Within ωB97X-D3(BJ), the ligand redistribution AlF3(g) + BCl3(g) → AlClF2(g) + BCl2F(g) is found to have a d(Al–Cl) of the new bond in the first product of 2.06 Å, a Mayer bond index for the Al-Cl bond formed in the first product of 1.27, a q_Al (Hirshfeld, product 1) of 0.75 e, a length of the newly formed B–F bond in the second product of 1.32 Å, a Mayer bond index for the B-F bond formed in the second product of 1.27 and a Hirshfeld charge at the B center of the second product of 0.25 e.
Within ωB97X-D3(BJ), gaseous AlCl2(NMe3)⁺ (singlet, cation of: dichloro(trimethylamine)aluminium) is found to have a central atom–ligand distance d(Al–Cl) of 2.039 Å, a d(Al–N) of 1.921 Å, a chlorine–aluminum–chlorine angle of 131 deg, a narrowest Cl–Al–N angle of 113 deg and a ∠(Cl–Al–N)_max of 115 deg.
an intermediate minimum on the potential energy surface for the gas-phase ligand exchange ScCl3 + AlI3 → ScCl2I + AlClI2 (singlet, with both the old and the new bonds) was studied in ωB97X-D3(BJ), where its Al–Cl distance (bond formed in the reaction) equals 2.26 Å and its MBO(Al–Cl) for the bond formed during the reaction equals 0.68.
an intermediate of the gas-phase ligand exchange MoO2Cl2 + AlH3 → MoH(O)2Cl + AlH2Cl (singlet, with both the old and the new bonds) was studied in ωB97X-D3(BJ), where its Al–Cl distance (bond formed in the reaction) equals 2.24 Å and its MBO(Al–Cl) for the bond formed during the reaction equals 0.68.